trigonal K4SeSO6 (space group P3m1) by r²SCAN+D3(BJ) -> ε(0) 7
La4Te2Se2HF3 (space group Cm) by DFT-PBEsol -> calculated E_gap 0.9 eV
tetragonal copper(I) aluminate (CuAlO2) (space group I-42d) by r²SCAN+D3(BJ)-ATM -> average DOS within approximately ±0.2 eV of the Fermi level 0.415 states/eV per atom
tetragonal LaNiAs (space group I41md) by DFT-HSE06 -> B0 104 GPa
orthorhombic InAl2NAs2 (space group Immm) by DFT-HSE06 -> V/N 16 A^3/atom
HfSiO4 (space group F-43m) by DFT (LDA) -> calculated direct band gap 4.739 eV
trigonal Au2CrO2 (space group P-3m1), (0001) biaxial strain, ε = -1% by MS-PBEl (remark: doubtful: the k-mesh, or the interpolation on it, may be too coarse) -> magnetization M 0.5 μB per atom
trigonal GaSiCN (space group P3m1) by DFT-PBEsol -> V/N 11 A^3/atom
orthorhombic ordered Sn0.375Si0.125Ge0.5 (space group Amm2), (100) biaxial strain, ε = +0.5% by MACE-MPA-0 (machine-learned potential) -> V/N 27 A^3/atom
Mg2Cd3Se5 (space group I-4m2), +1% biaxial strain in the (001) plane by DFT-r2SCAN -> V/N 28 A^3/atom
rhombohedral Cd7S6Se (space group R3m) by Stillinger-Weber (force field) -> single-crystal elastic constant C44 37.25 GPa, Hill-averaged Poisson ratio 0.228, longitudinal sound velocity vl (polycrystalline) 4.767 km s⁻¹, S-wave velocity of the polycrystalline material 2.830 km s⁻¹, ΘD (elastic) 318.2 K
L10 TaIr by DFT-HSE06 -> average DOS within approximately ±0.2 eV of the Fermi level 0.612 states/eV per atom, mean Fermi velocity ⟨vF⟩ 7.445 10⁵ m/s